First-principles data

ordered Ga<sub>0.25</sub>Al<sub>0.75</sub>P (No. 215), potassium interstitial, an ordered alloy; r²SCAN with HSE06 band edges (remark: a lower state may be missing); most positive stable charge 1 e; q<sub>min</sub> (lowest stable charge state) 0.00 e
zinc-blende ZnS (F-43m), Sc on Zn's site; DD-RSH-CAM (remark: a further charge may be stable; this method missed its lab check); most positive stable charge 1 e; q<sub>min</sub> (lowest stable charge state) 0.00 e
alpha-Ga<sub>2</sub>O<sub>3</sub>, vanadium incorporated on the gallium sublattice; r²SCAN with HSE06 band edges (remark: this method missed its lab check); most positive stable charge 2 e; q<sub>min</sub> (lowest stable charge state) 0.00 e